Calculated properties

Task: estimate the r²SCAN result for cubic perovskite SrSiO3.
Answer: theoretical VBM–CBM gap 3.7 eV

Task: estimate the GGA-PBEsol result for Sc4Au2TlCd [P4/mmm] (1/1 SL).
Answer: theoretical VBM–CBM gap 0.0 eV

Q: What does HSE12s give for SnPbO2 [P21/m] (2/2 SL)?
A: The theoretical VBM–CBM gap is 1.0 eV.

Q: What does OFR2 give for MoW [P4/nmm] (2/2 SL)?
A: The theoretical VBM–CBM gap is 0.0 eV.

Task: estimate the GGA-PBEsol result for Ir3PtCo2 [P3m1].
Answer: theoretical VBM–CBM gap 0.0 eV

Task: estimate the r²SCAN result for HfTaSi [Pnma].
Answer: theoretical VBM–CBM gap 0.0 eV

Q: What does BEEF-vdW give for LaYMnRh2 [Pmmm] (1/1 SL)?
A: The theoretical VBM–CBM gap is 0.0 eV.

Q: What does SCAN give for NaLiTa2O6 [R3] (2/2 SL)?
A: The theoretical VBM–CBM gap is 4.1 eV.

Q: What does rev-vdW-DF2 give for WHfS4 [Cmm2]?
A: The theoretical VBM–CBM gap is 0.0 eV.

Q: What does r²SCAN give for LaTaFeSn2 [Cmmm] (2 + 2 superlattice)?
A: The theoretical VBM–CBM gap is 0.0 eV.

Q: What does GGA-PBEsol give for Os8AlGa [P4/n] (2/2 SL)?
A: The theoretical VBM–CBM gap is 0.0 eV.

Q: What does WC give for LaNb2Si2C [P4/mmm]?
A: The theoretical VBM–CBM gap is 0.0 eV.